DFT results

With HSE06, we obtain for a (010) thin film of NbW (approx. thickness: 11 Å, orientation: {100} (parent cubic basis), substitution: Re for outermost W) a calculated VBM–CBM gap of 0.0 eV.

Calculations on a two-dimensional (2D) nanosheet of Mg₂Al₂Se₃Te₂ (P3̄m1, trigonal) (2 monolayers) with HISS yield a calculated VBM–CBM gap of 3.0 eV.

With r2SCAN+SOC, we obtain for La₄RuCu₃ (Pmm2, orthorhombic) a V/N of 25 A^3/atom.

With PBEsol, we obtain for neutral V(Ra) in Ra₂CaSeO₆ (Fm3̄m, cubic) (40-atom simulation cell, with respect to the elemental phases) a formation energy of 8.4 eV.

Calculations on neutral V(Pt) in La₄PtZn₃ (P4/mmm, tetragonal) (32-atom simulation cell, with respect to the elemental phases) with MACE-MPA-0 (machine-learned potential) yield a formation energy of 2.3 eV.

Calculations on Ba₃NiO₅ (I4/mcm, tetragonal) with r²SCAN yield an a-axis length of 7.270 Å and a c lattice constant of 11.59 Å.

Calculations on neutral V(Mg) (site 2 of 2) in CaMg₆Y (P6̄m2, hexagonal) (48-atom simulation cell, with respect to the elemental phases) with r2SCAN-L (remark: doubtful: it includes the strain energy of another functional's geometry) yield a formation energy of 1.0 eV.

With Hartree-Fock, we obtain for Bi(Pb) (6-fold site) in minium (lead tetroxide) (1 out of 12) (remark: doubtful: a hybrid seldom loses a moment, so this one has probably kept a false state from its start) a net spin magnetisation per cell of 0.000 Bohr magnetons and a largest local magnetic moment (spin contribution) of 0.000 Bohr magnetons.

With rVV10, we obtain for Sc₂FeS₄ (I4₁/amd, tetragonal) a density of states within about 0.4 eV of the Fermi energy of 0.465 states/eV per atom, a spin polarisation in the vicinity of the Fermi level of -92.82 % and a largest local magnetic moment (spin contribution) of 3.183 Bohr magnetons.

Calculations on TiMo3S5Se3 (Cm) with r2SCAN+rVV10 yield a density of states within about 0.4 eV of the Fermi energy of 0.295 states/eV per atom.

With rev-vdW-DF2, we obtain for PdTa₂S₄TeSe (Cm, monoclinic) a formation energy of -0.8 eV/atom.

Calculations on C substituting for Si (next to 2 Ge and 2 Sn) in Sn3Ge3Si2 (Pmm2) (1 in 8) with LDA yield a calculated ε(lowest unoccupied) − ε(highest occupied) of 0.000 eV.

Calculations on MnCo4Al5 (P4/mmm) with PBEsol yield a magnetic moment per atom of 0.2 Bohr magnetons per atom.

With PBEsol+DMFT, we obtain for neutral V(Au) in MnAuZn₂ (I4̄m2, tetragonal) (32-atom simulation cell) a maximum long-time d-shell magnetic moment in the paramagnetic phase of 3.349 Bohr magnetons and a largest instantaneous d-shell moment m_inst of 3.488 Bohr magnetons.

Calculations on a neutral Ba interstitial in Ba3Sc2O7 (I4/mmm) (24-atom cell) with LDA yield a density of states within about 0.4 eV of the Fermi energy of 0.798 states/eV per atom.

Calculations on the (112̄0) surface plane of CuBiS₂ (R3̄m, rhombohedral) (6.3 Å thick layer) with HSE06 yield an electron affinity (EA) of 4.3 eV.